r2SCAN+SOC predicts that Ba2La4SO7 [#160] ((0001) biaxial strain, ε = +4.5%) has an E(ε) − E(0) of 38.26 meV/atom and an average in-plane stress (tensile positive) of 5.979 GPa.
r2SCAN+D3(BJ) predicts that BiSeBr [P21/m] (+2.25% shear strain between [010] and [100]) has an E(ε) − E(0) of 0.353 meV/atom and a shear stress component of 0.155 GPa.
PET-OMat-S (machine-learned potential) predicts that ordered MgSe0.5Te0.5 [#122] ((100) biaxial strain, ε = -0.75%) has an E(ε) − E(0) of 0.375 meV/atom and an average in-plane stress (tensile positive) of -0.279 GPa.
DFT-PBEsol predicts that CsScGeBr6 [#149] (applied [11-20]–[0001] shear of +3%) has an E(ε) − E(0) of 0.514 meV/atom and a shear stress component of 0.139 GPa.
r2SCAN+D4 predicts that ordered InAs0.4Sb0.6 [#44] ((001) biaxial strain, ε = -4.5%) has an E(ε) − E(0) of 30.59 meV/atom and an average in-plane stress (tensile positive) of -3.570 GPa.
DFT-HSE06 gives CdHg4SeTe4 [#160] ((11-20) biaxial strain, ε = +4.5%) an E(ε) − E(0) of 29.21 meV/atom and an average in-plane stress (tensile positive) of 2.762 GPa.
SevenNet-l3i5 (machine-learned potential) gives Heusler HfPd2Sn ((001) biaxial strain, ε = +0.8%) an E(ε) − E(0) of -0.156 meV/atom and an average in-plane stress (tensile positive) of -0.167 GPa.
PET-OMat-S+D3(BJ) (machine-learned potential) predicts that cadmium diphosphide [#33] (-1.5% [010] uniaxial strain, lateral dimensions fixed) has an E(ε) − E(0) of 1.343 meV/atom and an applied uniaxial stress (σ > 0 for tension) of -1.267 GPa.
DFT-r2SCAN gives MgPbSn2Te4 [P2/m] (+1.5% biaxial strain in the (001) plane) an E(ε) − E(0) of 2.959 meV/atom and an average in-plane stress (tensile positive) of 0.982 GPa.
PET-OMat-S (machine-learned potential) predicts that TiAuIn2 [#123] (-3.6% [001] uniaxial strain, lateral dimensions fixed) has an E(ε) − E(0) of 11.39 meV/atom and an applied uniaxial stress (σ > 0 for tension) of -5.143 GPa.
PET-OMat-S (machine-learned potential) predicts that thorium nitride bromide [#129] ((001) biaxial strain, ε = -0.5%) (remark: doubtful: it relaxed to a cell whose proportions differ from the given one's by over 8%) has an E(ε) − E(0) of 0.623 meV/atom and an average in-plane stress (tensile positive) of -0.819 GPa.
SevenNet-l3i5 (machine-learned potential) predicts that half-Heusler lithium zinc arsenide [#216] (+2% [110] uniaxial strain, lateral dimensions fixed) has an E(ε) − E(0) of 2.099 meV/atom and an applied uniaxial stress (σ > 0 for tension) of 1.861 GPa.
CHGNet 0.3.0 (machine-learned potential) gives TaMo4 [#87] ((001) biaxial strain, ε = +2.4%) an E(ε) − E(0) of 12.11 meV/atom and an average in-plane stress (tensile positive) of 4.243 GPa.
r2SCAN+SOC predicts that Cs2GeP2 [#72] ((100) in-plane biaxial strain of -3.6%, no out-of-plane cell relaxation) has an E(ε) − E(0) of 19.04 meV/atom and an average in-plane stress (tensile positive) of -2.647 GPa.
SevenNet-0 (machine-learned potential) predicts that Mg2Zn3S4Te [#160] ((0001) in-plane biaxial strain of +1.5%, no out-of-plane cell relaxation) has an E(ε) − E(0) of 4.025 meV/atom and an average in-plane stress (tensile positive) of 1.785 GPa.
DFT-PBEsol predicts that CdNiC2O6 [R-3] (+2% biaxial strain in the (0001) plane, other dimensions held) (remark: doubtful: two programs disagree under PBEsol) has an E(ε) − E(0) of 8.148 meV/atom.
N12 gives TiSi4TaC6 [#156] ((10-10) biaxial strain, ε = +2.4%) an E(ε) − E(0) of 17.42 meV/atom and an average in-plane stress (tensile positive) of 10.38 GPa.
DFT-r2SCAN predicts that Cu2GaBS4 [#82] (+4.5% [100] uniaxial strain, lateral dimensions fixed) has an E(ε) − E(0) of 14.10 meV/atom and an applied uniaxial stress (σ > 0 for tension) of 5.991 GPa.
DFT-PBEsol predicts that ordered Ga0.5Al0.5Sb [#156] (+2% uniaxial strain parallel to [0001]) has an E(ε) − E(0) of 3.359 meV/atom and an applied uniaxial stress (σ > 0 for tension) of 2.015 GPa.
PET-OMat-S (machine-learned potential) predicts that CaPd3B [P4mm] (+3% shear strain between [001] and [110]) has an E(ε) − E(0) of 0.159 meV/atom and a shear stress component of 0.097 GPa.
DFT-PBEsol predicts that Mg2Cd3S3Se2 [#160] ((0001) in-plane biaxial strain of +3%, no out-of-plane cell relaxation) has an E(ε) − E(0) of 16.81 meV/atom and an average in-plane stress (tensile positive) of 3.358 GPa.
vdW-DF-cx predicts that HfTi2S6 [#162] ((0001) biaxial strain, ε = -1%) has an E(ε) − E(0) of 2.300 meV/atom and an average in-plane stress (tensile positive) of -1.914 GPa.
PET-OMat-S+D3(BJ) (machine-learned potential) gives layered lithium niobite ((10-10) biaxial strain, ε = -2%) an E(ε) − E(0) of 9.131 meV/atom and an average in-plane stress (tensile positive) of -7.814 GPa.
PET-OMat-S (machine-learned potential) gives BaAg2GeSSe3 [#1] (+1% uniaxial strain parallel to [100]) an E(ε) − E(0) of 0.335 meV/atom and an applied uniaxial stress (σ > 0 for tension) of 0.381 GPa.
CHGNet 0.3.0 (machine-learned potential) predicts that alpha-NaFeO2-type SrHfN2 ((0001) biaxial strain, ε = +1%) has an E(ε) − E(0) of 2.556 meV/atom and an average in-plane stress (tensile positive) of 2.875 GPa.
PET-OMAD-S+D3(BJ) (machine-learned potential) predicts that Al3PAs2 [#186] (-3% [1-100] uniaxial strain, lateral dimensions fixed) has an E(ε) − E(0) of 8.191 meV/atom and an applied uniaxial stress (σ > 0 for tension) of -4.136 GPa.
rigid-ion Morse (force field) gives ordered Mg0.5Zn0.5O [#12] (-2% uniaxial strain parallel to [010]) an E(ε) − E(0) of 3.291 meV/atom and an applied uniaxial stress (σ > 0 for tension) of -5.775 GPa.
DFT-r2SCAN gives Ba3SrNb2O9 [#164] (+1% uniaxial strain parallel to [11-20]) an E(ε) − E(0) of 0.747 meV/atom and an applied uniaxial stress (σ > 0 for tension) of 1.523 GPa.
r2SCAN+D3(BJ) gives Ba3MoO6 [#12] ((010) biaxial strain, ε = -1%) an E(ε) − E(0) of 1.823 meV/atom and an average in-plane stress (tensile positive) of -1.778 GPa.
DFT-PBEsol gives MgLi2SiTe4 [#121] (+2% [100] uniaxial strain, lateral dimensions fixed) an E(ε) − E(0) of 1.516 meV/atom and an applied uniaxial stress (σ > 0 for tension) of 0.817 GPa.
MEAM (force field) gives CuPt4 [#87] ((001) biaxial strain, ε = -0.8%) an E(ε) − E(0) of 1.208 meV/atom and an average in-plane stress (tensile positive) of -1.638 GPa.
PET-OMAD-S (machine-learned potential) predicts that Zn3In2O6 [R3m] (+3% biaxial strain in the (0001) plane, other dimensions held) has an E(ε) − E(0) of 23.65 meV/atom and an average in-plane stress (tensile positive) of 9.233 GPa.